Within PBEsol+D3, CsRb2Ag3Bi2 [R-3m] is found to have a formation energy from the elements of -0.23 eV per atom.
WSe3O12 [R-3] was studied in r2SCAN, where its formation energy from the elements equals -0.75 eV per atom.
Cs2AgF4 [I4/mmm] was studied in r²SCAN+SOC (remark: doubtful: it includes the strain energy of another functional's geometry), where its formation energy from the elements equals -2.30 eV per atom.
TiNb2Mo [Fm-3m] was studied in PET-OMAD-S (machine-learned potential), where its formation energy from the elements equals -0.06 eV per atom.
Within r²SCAN+D3(BJ)-ATM, an isolated sheet of ordered Hf0.8Zr0.2S0.2Te1.8 [Cm] (1 layer) is found to have a formation energy from the elements of -1.01 eV per atom.
Zr3Pt4Si4 [Immm] was studied in r2SCAN, where its formation energy from the elements equals -1.10 eV per atom.
Nb10Ge7 [P-31m] was studied in r²SCAN+rVV10 (remark: doubtful: it includes the strain energy of another functional's geometry), where its formation energy from the elements equals -0.55 eV per atom.
Within r²SCAN+rVV10, Fe3Al5 [P4/mmm] is found to have a formation energy from the elements of -0.21 eV per atom.
Within PBEsol, SrLa3MgIn3 [R3m] is found to have a formation energy from the elements of -0.41 eV per atom.
Mn3Cu4Ge2 [P-62m] was studied in r²SCAN+rVV10 (remark: doubtful: it includes the strain energy of another functional's geometry), where its formation energy from the elements equals -0.09 eV per atom.
Within r²SCAN+rVV10, ordered BiSe1.75S0.25 [Cm] (remark: doubtful: it includes the strain energy of another functional's geometry) is found to have a formation energy from the elements of -0.36 eV per atom.
GdPdSb [P6_3mc] was studied in HSE06 (remark: doubtful: it includes the strain energy of another functional's geometry), where its formation energy from the elements equals -1.28 eV per atom.
TiNbRu3Al [Amm2] was studied in r²SCAN-L (remark: doubtful: it includes the strain energy of another functional's geometry), where its formation energy from the elements equals -0.67 eV per atom.
ordered MoSe1.25Te0.75 [Cm] was studied in r²SCAN+D3(BJ)-ATM, where its formation energy from the elements equals -0.57 eV per atom.
Within rVV10, ScBiSe3 [R3m] is found to have a formation energy from the elements of -1.00 eV per atom.
YCo3Ir2 [P6/mmm] was studied in MACE-MPA-0 (machine-learned potential), where its formation energy from the elements equals -0.20 eV per atom.
Within LDA, Sc3AsS2 [P-3m1] (remark: doubtful: it includes the strain energy of another functional's geometry) is found to have a formation energy from the elements of -1.97 eV per atom.
Within HSE06, Cu3AgBi2O6 [P2_1/c] is found to have a formation energy from the elements of -0.61 eV per atom.
Sc3RuAl3Sn2 [P-62m] was studied in r²SCAN+rVV10, where its formation energy from the elements equals -0.70 eV per atom.
Within vdW-DF-C09, Ta4SeS11 [Pm] (remark: doubtful: it includes the strain energy of another functional's geometry) is found to have a formation energy from the elements of -1.21 eV per atom.
Within PET-OMat-S (machine-learned potential), TiCoPtGa [I-4m2] is found to have a formation energy from the elements of -0.66 eV per atom.
Within BEEF-vdW, SrSn2Te3 [Immm] (remark: doubtful: it includes the strain energy of another functional's geometry) is found to have a formation energy from the elements of -0.76 eV per atom.
Within MS-B86bl, HfTiSn [P-62m] is found to have a formation energy from the elements of -0.41 eV per atom.
Na2MgCoF6 [R3] was studied in RPA@r²SCAN, where its formation energy from the elements equals -3.01 eV per atom.